r²SCAN gives CaZr2SeO8 in Cmmm a cell volume per atom of 12.1 Å3/atom.

r2SCAN-L gives YSc3In2N6 in P3m1 (ε_biax = +4.5% in the (10-10) plane) a cell volume per atom of 13.2 Å3/atom.